First-principles data

Crystal, Symmetry, System, Method, Remark, Result
C5H9I4Hg2NO2, "P1, no. 1", -, HSE06+D3, doubtful, hole conductivity effective mass (directional harmonic mean) 1.703 m_e
CaSbS3, R-3, -, PBE0-1/3, -, theoretical lowest direct band-gap energy E_dir 3.882 eV
PbH3Br, "Cmc21, no. 36", -, HSE06+D3, -, volume 20.3 Å³ per atom
CsGeO6Cl, "P312, no. 149", [11-20] axis strained uniaxially by -0.8%, hybrid DFT (HSE06), -, theoretical band-gap energy 4.24 eV
Sr2Pd2Ag, "Immm, no. 71", -, DFT (PBEsol), -, Debye temperature ΘD from the average sound velocity 217.3 K
Al2B6N5P3, "P3m1, no. 156", -, TM, doubtful: it includes the strain energy of another functional's geometry, formation energy from the elements -0.51 eV atom⁻¹
ZnCdNbN3, Cm, -, SevenNet-0+D3(BJ) (machine-learned potential), -, bulk elastic modulus 124 GPa
Cu2CoAl2, "I4/mmm, no. 139", -, PET-OMat-S (machine-learned potential), without LO-TO splitting, maximum zone-center phonon frequency (no LO-TO splitting) 331 cm⁻¹